Crystal & Case & Method & Remark & Segregation energy relative to the most stable bulk Mo site (negative = bound) [eV] \\
\hline
fluorine interstitial impurity at the Σ75 asymmetric boundary in bcc molybdenum ((3 -4 0)/(2 -11 10), 52.2° misorientation) & position 1 in the MLIP stability order of 129 sites (most stable = 1), coverage of 0.67 solute atoms per nm² & r2SCAN meta-GGA & not checked against measurements & -3.18 \\